Calculated properties

C (Fd$\bar{3}$m, no. 227), As$_\text{C}$–N$_\text{C}$ pair, charge +1, spin 1/2, about Cs symmetry, nucleus: C with 4 C at 1.49 to 1.55 Å, 1.49 Å from the atom with the most spin / HSE06 / A(¹³C) principal value (smallest in magnitude): -15.8 MHz / ¹³C hyperfine principal value A$_{2}$ (intermediate in magnitude): -17.4 MHz / principal ¹³C hyperfine coupling constant of largest magnitude: -18.7 MHz / core-polarization correction to the ¹³C Fermi-contact hyperfine coupling: 3.31 MHz